DFT results

In$_3$GaN$_3$As in No. 156, (11$\bar{2}$0) plane strained biaxially by +1% by DFT-PBE → volume 17.9 Å³/atom
ordered Ba$_{0.5}$Sr$_{0.5}$ZrO$_3$ in No. 38 by DFT-r2SCAN → mean electron effective mass 0.52 m_e
LiAgAu$_2$Br$_8$ in No. 2 by DFT (LDA) (remark: doubtful: the gap is so narrow that the bands may be inverted) → hole mass (harmonic mean over directions) 1.638 m_e
InGa$_2$As$_3$ in No. 119, (001) plane strained biaxially by +1.6% by DFT-PBEsol → volume 24.9 Å³/atom
Sn$_2$Pb$_3$Si$_3$ in No. 160, (0001) plane strained biaxially by +1% by DFT-PBE → calculated band gap 0.00 eV
Bi$_2$FeAlO$_6$ in No. 12 by MACE-MPA-0 (machine-learned potential) → shear modulus (Hill average) 68.91 GPa, Young's modulus (Hill average) 171.0 GPa
Ca$_2$H$_3$NO$_6$ in No. 189 by DFT (LDA) (remark: doubtful: it includes the strain energy of another functional's geometry) → formation energy -1.90 eV/atom
HfSTe, nanosheet, biaxially strained in plane by +1% by DFT-PBE → electron affinity 4.58 eV
MgGa$_2$GeN$_4$ in No. 82, (110) plane strained biaxially by +3% by DFT-PBEsol → lattice constant c 9.371 Å, density 5.033 g/cm³, mean distance to the nearest neighbour 1.940 Å, shortest distance from Mg to its first shell of neighbours 2.068 Å, longest distance from Mg to its first shell of neighbours 2.095 Å, strain normal to the (110) plane -1.464 %
ordered Hg$_{0.25}$Zn$_{0.75}$Se$_{0.5}$Te$_{0.5}$ in No. 156, biaxially strained by +3% in the (0001) plane, cell otherwise fixed by DFT-PBE → mean distance to the nearest neighbour 2.639 Å, shortest distance from Te to its first shell of neighbours 2.702 Å, longest distance from Te to its first shell of neighbours 2.837 Å
BaSrF2Br2 in R-3m, on the lattice of BaSrF2Cl2 by DFT-PBEsol → mean distance to the nearest neighbour 2.790 Å, mean distance from the Br site to its 7 nearest neighbours 3.148 Å
Sn5S8Se2 in P-3m1 by PET-OMat-S+D3(BJ) (machine-learned potential) → volume 23.1 Å³/atom